Simulation summary

In2SnGeBr6 in P4mm, #99; r2SCAN+rVV10; electrons per atom (filled shells, In 5s) 2.0; band centre from the valence band top (filled shells, In 5s) -4.16 eV; electrons per atom (filled shells, In 5p) 0.7; electrons per atom (filled shells, Sn 5s) 1.9; band centre from the valence band top (filled shells, Sn 5s) -6.28 eV; electrons per atom (filled shells, Sn 5p) 1.6
MnInAlS4 in I-4, #82; GW (G0W0 from r2SCAN); calculated least direct gap 3.54 eV; calculated band gap with spin-orbit coupling 3.53 eV; quasiparticle weight at valence top 0.75; quasiparticle weight at conduction bottom 0.79
La8Ir3PTe4 in R-3m; r2SCAN+rVV10; interband ε2 (0.5 eV) 23; interband ε2 (0.75 eV) 9.4; interband ε2 (1 eV) 4.8; interband ε2 (1.25 eV) 3.8; interband ε2 (1.5 eV) 3.3; interband ε2 (2 eV) 5.0
La4Y3In4 in Immm; r2SCAN meta-GGA; mean Bader basin volume (La) 31.0 Å³; mean Bader basin volume (Y) 20.6 Å³; mean Bader basin volume (In) 39.7 Å³
LaY2Al9 in R-3m; r2SCAN meta-GGA; interband ε2 (3 eV) 18; interband ε2 (5 eV) 5.9
Na2Nb3Cl9 in C2/m, #12; r2SCAN meta-GGA; energy of formation -1.70 eV per atom
CdCr2PaO8 in I-4m2; r2SCAN+U; net moment 0.25 μB per atom
Ru4Ga3Sn in P4/mmm, #123; r2SCAN meta-GGA; field gradient Vzz (Ru) -0.41 ×10²¹ V/m²; field gradient's asymmetry (Ru) 0.01; quadrupole coupling size (Ru) 4.59 MHz; highest NQR line (Ru) 1.38 MHz; field gradient Vzz (Sn) 0.27 ×10²¹ V/m²; field gradient's asymmetry (Sn) 0.00
Ti2ON2 in P1, #1; r2SCAN meta-GGA; volume 10.5 Å³ per atom
La2MnIr3P4 in P-4m2, #115; r2SCAN meta-GGA; bulk modulus 153 GPa
YScH2Br4 in P-6m2; HSE06 hybrid DFT; calculated least direct gap 3.76 eV; calculated band gap with spin-orbit coupling 3.71 eV
ThZn4Ga3 in P4/mmm, #123; r2SCAN meta-GGA; unscreened plasma energy of free electrons 4.81 eV; least unscreened plasma energy over polarisations 3.29 eV; lowest plasmon 13.86 eV; sunlight absorbed by an opaque piece 38 %; daylight through a 10 nm film 15 %; width of hyperbolic range 0.00 eV
Zr2MoB6 in P6/mmm; r2SCAN meta-GGA; colour CIELAB (L*) 74; colour CIELAB (a*) 1; colour CIELAB (b*) 3; colour CIELAB (C*) 3
Y3CrAl3Ge2 in P-62m, #189; r2SCAN meta-GGA; largest spin moment within a sphere 3.03 μB
C6H12PN3 in R3m, #160; r2SCAN+rVV10; energy above hull 231 meV/atom; cohesive energy 4.24 eV/atom; density 1.50 g/cm³
Ca2NiPdZn in Imm2, #44; r2SCAN meta-GGA; states at the Fermi level 0.45 per eV per atom
NiPdIn4 in I4/mcm, #140; r2SCAN meta-GGA; absorption of a small sphere in water (400 to 700 nm) 14 μm²/μm³; absorption of a small sphere in water (700 to 1350 nm) 4.5 μm²/μm³
Ba2PdAu3Ge4 in P-4m2, #115; r2SCAN meta-GGA; electrons per atom (filled shells, Ge 4s) 1.7; band centre from the Fermi level (filled shells, Ge 4s) -8.37 eV; electrons per atom (filled shells, Ge 4p) 3.1; band centre from the Fermi level (filled shells, Ge 4p) -2.98 eV
TlMoBr6 in P-1, #2; r2SCAN+U+rVV10 shifted to the HSE06 gap; calculated onset above band gap 0.07 eV; onset of direct absorption at 10 per μm 1.40 eV; direct absorption at 589 nm 20 per μm; efficiency of an ideal solar cell 0.5 μm thick by direct absorption 29.5 %
Zr3Bi in P4/mmm; r2SCAN meta-GGA; plasma frequency 3.99 eV; rms Fermi velocity 3.99 ×10⁵ m/s; resistivity times mean free path 13.2 ×10⁻¹⁶ Ω m²; lowest plasma frequency 3.98 eV; highest plasma frequency 3.99 eV; resistivity times mean free path along best axis 12.4 ×10⁻¹⁶ Ω m²
Zr6C5O in C2/m; r2SCAN meta-GGA; shear modulus 173 GPa; Young's modulus 413 GPa; Poisson ratio 0.20; density 6.68 g/cm³; hydrostatic bulk modulus 227 GPa; universal anisotropy index 0.02
Co3Ru in I4/mmm, #139; r2SCAN meta-GGA; elastic constant (C11) 256 GPa; elastic constant (C12) 171 GPa; elastic constant (C13) 197 GPa; elastic constant (C33) 274 GPa; elastic constant (C44) 142 GPa; elastic constant (C66) 140 GPa
Hf2Pd2Al in P4/mbm, #127; r2SCAN meta-GGA; interband ε2 (0.5 eV) 56; interband ε2 (0.75 eV) 31; interband ε2 (1 eV) 35; interband ε2 (1.25 eV) 35; interband ε2 (1.5 eV) 31; interband ε2 (2 eV) 20
Cu4OF5 in Pmn21; r2SCAN meta-GGA; net moment 0.30 μB per atom